Calculated properties

Task: estimate the r²SCAN result for BaPt4B (Pnma, orthorhombic).
Answer: barium 5d density of states at the Fermi energy per eV per barium atom 0.12, platinum 5d density of states at the Fermi energy per eV per platinum atom 0.21 and boron 2p density of states at the Fermi energy per eV per boron atom 0.18

Task: estimate the r²SCAN+rVV10 result for Ba2Pt4BiSb3 (P-4m2, tetragonal).
Answer: barium 5d density of states at the Fermi energy per eV per barium atom 0.43, platinum 5d density of states at the Fermi energy per eV per platinum atom 0.35, bismuth 6s density of states at the Fermi energy per eV per bismuth atom 0.047, bismuth 6p density of states at the Fermi energy per eV per bismuth atom 0.38, antimony 5s density of states at the Fermi energy per eV per antimony atom 0.056 and antimony 5p density of states at the Fermi energy per eV per antimony atom 0.48

Q: What does r²SCAN+rVV10 give for La4CTe2S (P2/m, monoclinic)?
A: The lanthanum 5d density of states at the Fermi energy per eV per lanthanum atom is 0.57, the lanthanum 4f density of states at the Fermi energy per eV per lanthanum atom is 0.070, the carbon 2p density of states at the Fermi energy per eV per carbon atom is 0.094, the tellurium 5s density of states at the Fermi energy per eV per tellurium atom is 0.002, the tellurium 5p density of states at the Fermi energy per eV per tellurium atom is 0.075 and the sulfur 3p density of states at the Fermi energy per eV per sulfur atom is 0.028.

Task: estimate the r²SCAN result for TiNiRhGa (I-4m2, tetragonal).
Answer: titanium 3d density of states at the Fermi energy per eV per titanium atom 0.29, nickel 3d density of states at the Fermi energy per eV per nickel atom 0.23, rhodium 4d density of states at the Fermi energy per eV per rhodium atom 0.13, gallium 4s density of states at the Fermi energy per eV per gallium atom 0.003 and gallium 4p density of states at the Fermi energy per eV per gallium atom 0.13

Q: What does r²SCAN give for ScHfRu2 (Fm-3m, cubic)?
A: The scandium 3d density of states at the Fermi energy per eV per scandium atom is 0.31, the hafnium 5d density of states at the Fermi energy per eV per hafnium atom is 0.40 and the ruthenium 4d density of states at the Fermi energy per eV per ruthenium atom is 0.25.

Task: estimate the r²SCAN result for Sr2Zn4AlGe3 (P-4m2, tetragonal).
Answer: strontium 4d density of states at the Fermi energy per eV per strontium atom 0.21, zinc 3d density of states at the Fermi energy per eV per zinc atom 0.012, aluminum 3p density of states at the Fermi energy per eV per aluminum atom 0.34, germanium 4s density of states at the Fermi energy per eV per germanium atom 0.032 and germanium 4p density of states at the Fermi energy per eV per germanium atom 0.30

Q: What does r²SCAN give for SrPd5 (P6/mmm, hexagonal)?
A: The strontium 4d density of states at the Fermi energy per eV per strontium atom is 0.18 and the palladium 4d density of states at the Fermi energy per eV per palladium atom is 0.90.

Q: What does r²SCAN give for BaPt2ZnAl (I-4m2, tetragonal)?
A: The barium 5d density of states at the Fermi energy per eV per barium atom is 0.43, the platinum 5d density of states at the Fermi energy per eV per platinum atom is 0.22, the zinc 3d density of states at the Fermi energy per eV per zinc atom is 0.007 and the aluminum 3p density of states at the Fermi energy per eV per aluminum atom is 0.59.

Q: What does r²SCAN give for Ba6PdPt2Au (R3, rhombohedral)?
A: The barium 5d density of states at the Fermi energy per eV per barium atom is 0.66, the palladium 4d density of states at the Fermi energy per eV per palladium atom is 0.061, the platinum 5d density of states at the Fermi energy per eV per platinum atom is 0.069 and the gold 5d density of states at the Fermi energy per eV per gold atom is 0.024.

Task: estimate the r²SCAN result for HfZrCO (R3m, rhombohedral).
Answer: hafnium 5d density of states at the Fermi energy per eV per hafnium atom 0.32, zirconium 4d density of states at the Fermi energy per eV per zirconium atom 0.49, carbon 2p density of states at the Fermi energy per eV per carbon atom 0.058 and oxygen 2p density of states at the Fermi energy per eV per oxygen atom 0.072

Task: estimate the r²SCAN result for 5H-CaAlSi.
Answer: calcium 3d density of states at the Fermi energy per eV per calcium atom 0.51, aluminum 3p density of states at the Fermi energy per eV per aluminum atom 0.23 and silicon 3p density of states at the Fermi energy per eV per silicon atom 0.17

Q: What does r²SCAN give for BaSr3Zn8 (P3m1, trigonal)?
A: The barium 5d density of states at the Fermi energy per eV per barium atom is 0.90, the strontium 4d density of states at the Fermi energy per eV per strontium atom is 0.78 and the zinc 3d density of states at the Fermi energy per eV per zinc atom is 0.007.

Q: What does r²SCAN give for LiFe6Ge4 (R-3m, rhombohedral)?
A: The iron 3d density of states at the Fermi energy per eV per iron atom is 0.44, the germanium 4s density of states at the Fermi energy per eV per germanium atom is 0.031 and the germanium 4p density of states at the Fermi energy per eV per germanium atom is 0.19.

Q: What does r²SCAN give for HfZrCuSi4 (Cmcm)?
A: The hafnium 5d density of states at the Fermi energy per eV per hafnium atom is 0.36, the zirconium 4d density of states at the Fermi energy per eV per zirconium atom is 0.54, the copper 3d density of states at the Fermi energy per eV per copper atom is 0.090 and the silicon 3p density of states at the Fermi energy per eV per silicon atom is 0.16.

Task: estimate the r²SCAN result for Ni2Zn13 (P-1, triclinic).
Answer: nickel 3d density of states at the Fermi energy per eV per nickel atom 0.40 and zinc 3d density of states at the Fermi energy per eV per zinc atom 0.006

Task: estimate the r²SCAN result for HfTiInC (P6_3mc, hexagonal).
Answer: hafnium 5d density of states at the Fermi energy per eV per hafnium atom 0.34, titanium 3d density of states at the Fermi energy per eV per titanium atom 0.50, indium 5s density of states at the Fermi energy per eV per indium atom 0.030, indium 5p density of states at the Fermi energy per eV per indium atom 0.098 and carbon 2p density of states at the Fermi energy per eV per carbon atom 0.023

Q: What does r²SCAN+U give for Ba4LuMn3O12 (R-3m, rhombohedral)?
A: The barium 5d density of states at the Fermi energy per eV per barium atom is 0.050, the lutetium 5d density of states at the Fermi energy per eV per lutetium atom is 0.037, the lutetium 4f density of states at the Fermi energy per eV per lutetium atom is 0.25, the manganese 3d density of states at the Fermi energy per eV per manganese atom is 0.47 and the oxygen 2p density of states at the Fermi energy per eV per oxygen atom is 0.68.

Q: What does r²SCAN+rVV10 give for LaY2ScBi4 (P2/m, monoclinic)?
A: The lanthanum 5d density of states at the Fermi energy per eV per lanthanum atom is 0.15, the lanthanum 4f density of states at the Fermi energy per eV per lanthanum atom is 0.034, the yttrium 4d density of states at the Fermi energy per eV per yttrium atom is 0.14, the scandium 3d density of states at the Fermi energy per eV per scandium atom is 0.16, the bismuth 6s density of states at the Fermi energy per eV per bismuth atom is 0.001 and the bismuth 6p density of states at the Fermi energy per eV per bismuth atom is 0.081.

Q: What does r²SCAN give for V6InGa (Pm-3, cubic)?
A: The vanadium 3d density of states at the Fermi energy per eV per vanadium atom is 0.74, the indium 5s density of states at the Fermi energy per eV per indium atom is 0.012, the indium 5p density of states at the Fermi energy per eV per indium atom is 0.24, the gallium 4s density of states at the Fermi energy per eV per gallium atom is 0.013 and the gallium 4p density of states at the Fermi energy per eV per gallium atom is 0.20.

Q: What does r²SCAN give for YNi2B (P6_222, hexagonal)?
A: The yttrium 4d density of states at the Fermi energy per eV per yttrium atom is 0.37, the nickel 3d density of states at the Fermi energy per eV per nickel atom is 0.21 and the boron 2p density of states at the Fermi energy per eV per boron atom is 0.18.

Q: What does r²SCAN give for FeIr6Zn (P4/mmm, tetragonal)?
A: The iron 3d density of states at the Fermi energy per eV per iron atom is 0.41, the iridium 5d density of states at the Fermi energy per eV per iridium atom is 0.90 and the zinc 3d density of states at the Fermi energy per eV per zinc atom is 0.024.

Q: What does r²SCAN give for YPd3Ga2 (P6/mmm)?
A: The yttrium 4d density of states at the Fermi energy per eV per yttrium atom is 0.84, the palladium 4d density of states at the Fermi energy per eV per palladium atom is 0.28, the gallium 4s density of states at the Fermi energy per eV per gallium atom is 0.039 and the gallium 4p density of states at the Fermi energy per eV per gallium atom is 0.44.

Task: estimate the r²SCAN result for Sc3FeAl3Ge2 (P-62m, hexagonal).
Answer: scandium 3d density of states at the Fermi energy per eV per scandium atom 0.24, iron 3d density of states at the Fermi energy per eV per iron atom 0.40, aluminum 3p density of states at the Fermi energy per eV per aluminum atom 0.044, germanium 4s density of states at the Fermi energy per eV per germanium atom 0.002 and germanium 4p density of states at the Fermi energy per eV per germanium atom 0.029

Task: estimate the r²SCAN result for Sc4Pd2Cu (R-3m, rhombohedral).
Answer: scandium 3d density of states at the Fermi energy per eV per scandium atom 0.80, palladium 4d density of states at the Fermi energy per eV per palladium atom 0.12 and copper 3d density of states at the Fermi energy per eV per copper atom 0.16

Task: estimate the r²SCAN+rVV10 result for BiMoS (C2/m, monoclinic).
Answer: bismuth 6s density of states at the Fermi energy per eV per bismuth atom 0.027, bismuth 6p density of states at the Fermi energy per eV per bismuth atom 0.21, molybdenum 4d density of states at the Fermi energy per eV per molybdenum atom 0.41 and sulfur 3p density of states at the Fermi energy per eV per sulfur atom 0.075

Task: estimate the r²SCAN result for Sc6NiRh (I4/mmm, tetragonal).
Answer: scandium 3d density of states at the Fermi energy per eV per scandium atom 0.69, nickel 3d density of states at the Fermi energy per eV per nickel atom 0.45 and rhodium 4d density of states at the Fermi energy per eV per rhodium atom 0.27

Q: What does r²SCAN give for Au5In2Ge2 (C2/m)?
A: The gold 5d density of states at the Fermi energy per eV per gold atom is 0.099, the indium 5s density of states at the Fermi energy per eV per indium atom is 0.12, the indium 5p density of states at the Fermi energy per eV per indium atom is 0.33, the germanium 4s density of states at the Fermi energy per eV per germanium atom is 0.091 and the germanium 4p density of states at the Fermi energy per eV per germanium atom is 0.47.

Q: What does r²SCAN give for TiTaFe2 (P4/mmm)?
A: The titanium 3d density of states at the Fermi energy per eV per titanium atom is 0.39, the tantalum 5d density of states at the Fermi energy per eV per tantalum atom is 0.47 and the iron 3d density of states at the Fermi energy per eV per iron atom is 0.43.

Task: estimate the r²SCAN result for Mg2Ir3Zn (P6_3/mmc, hexagonal).
Answer: iridium 5d density of states at the Fermi energy per eV per iridium atom 1.03 and zinc 3d density of states at the Fermi energy per eV per zinc atom 0.033

Task: estimate the r²SCAN result for NiCu (P4/nmm, tetragonal).
Answer: nickel 3d density of states at the Fermi energy per eV per nickel atom 1.02 and copper 3d density of states at the Fermi energy per eV per copper atom 0.12

Q: What does r²SCAN give for CaLaZnSn (F-43m, cubic)?
A: The calcium 3d density of states at the Fermi energy per eV per calcium atom is 0.66, the lanthanum 5d density of states at the Fermi energy per eV per lanthanum atom is 1.27, the lanthanum 4f density of states at the Fermi energy per eV per lanthanum atom is 0.21, the zinc 3d density of states at the Fermi energy per eV per zinc atom is 0.006, the tin 5s density of states at the Fermi energy per eV per tin atom is 0.047 and the tin 5p density of states at the Fermi energy per eV per tin atom is 0.21.

Task: estimate the r²SCAN result for ScMg14Ag (P4/mmm, tetragonal).
Answer: scandium 3d density of states at the Fermi energy per eV per scandium atom 1.35 and silver 4d density of states at the Fermi energy per eV per silver atom 0.023